Computed values

Formula	Space group	Case	Functional	Remark	Surface energy [J/m2]
Cu3MgV4O14	P1	(1-12) facet	r2SCAN+U	-	0.58
BaCa2UN4	Fmm2	(111) facet	DFT-r2SCAN	-	0.74
Ta6Nb5Rh	Immm	(123) facet	DFT-r2SCAN	-	2.47
Lu3Fe7Co2	R-3m	(02-21) surface	DFT-r2SCAN	-	1.93
LiSr4B3N6	Im-3m	(100) facet	r2SCAN+rVV10	may be polar	2.14
GeSb3Te6	R3	(0001) facet	r2SCAN+rVV10	-	0.27
Cr3Si-type Mo3Os	-	(310) facet	DFT-r2SCAN	-	3.18
defect chalcopyrite cadmium aluminum selenide	I-4	(102) facet	r2SCAN+rVV10	-	0.71
γ-titanium aluminide	-	(001) facet	DFT-r2SCAN	-	2.31
FeSiB	Cmcm	(151) facet	DFT-r2SCAN	-	0.97
TaMnCo4	F-43m	(110) surface	DFT-r2SCAN	-	2.73
sodium orthoantimonate	P2/c	(021) facet	r2SCAN+rVV10	-	0.95
WRu3	P63/mmc	(0001) surface	r2SCAN+rVV10	-	2.99
CdZn4Se5	I-4m2	(101) facet	DFT-r2SCAN	-	0.48
Cs2Li2TiO4	P-1	(101) facet	DFT-r2SCAN	-	0.32
Er3TlN	Pm-3m	(210) facet	DFT-r2SCAN	-	1.52
monoclinic dinitrogen tetroxide	-	(011) facet	r2SCAN+rVV10	-	0.14
Pd2In3	P-3m1	(11-20) facet	r2SCAN+rVV10	-	1.17
Ti2NbBi	P42/mmc	(110) facet	DFT (LDA)	-	1.71
Er3Pd8Sb4	Fm-3m	(311) facet	DFT-r2SCAN	-	1.19
yttrium oxytelluride	C2/c	(310) facet	DFT-r2SCAN	-	0.81
BaBi3	Pm-3m	(111) facet	r2SCAN+rVV10	-	0.52
NbIrGe	Pnma	(112) facet	DFT-r2SCAN	-	1.90
Sr3AgZn	P21/m	(001) facet	DFT-PBEsol	-	0.48
NdAg2Si2	I4/mmm	(103) facet	DFT-r2SCAN	-	1.19
V6RhCu	Pm-3	(312) facet	DFT-r2SCAN	-	3.00
SrPd2Ga2	P4/nmm	(101) facet	DFT-r2SCAN	-	1.05
RbCd4P3	R-3m	(10-11) facet	DFT-r2SCAN	-	0.46
CdGa4Sb4Se	R3m	(11-20) facet	r2SCAN+rVV10	-	0.64
Li7NbO6	R3	(0001) facet	DFT-r2SCAN	-	0.63
BeCdGe2As4	I-42m	(114) facet	r2SCAN+rVV10	-	0.90
Cd3AsCl3	Pnma	(001) surface	r2SCAN+rVV10	perhaps lowered by a distortion	0.53